First-principles data

At the DD-PBE0 on HSE06 geometries level, palladium incorporated on the zirconium sublattice in baddeleyite (O2Zr) (charge +1, spin 1/2, about C1 symmetry, nucleus: Zr with 7 O at 2.04 to 2.30 Å, 4.78 Å from the atom with the most spin) (remark: not checked against measurements; a lower, rearranged state exists) shows a CQ(⁹¹Zr) of -28.1 MHz.